DFT results

Compound	Symmetry	Functional	Shear modulus of elasticity [GPa]	Young's modulus [GPa]
HgZn3Se4	I-42m	r2SCAN+rVV10	24	65
Ag₇InO₂₈P₈	C2, No. 5	DFT-r2SCAN	32	87
CuKS₄Tb₂	Cmcm, No. 63	r2SCAN+rVV10	36	89
HfN₄Ti₃	Pm3̄m, No. 221	DFT-r2SCAN	190	468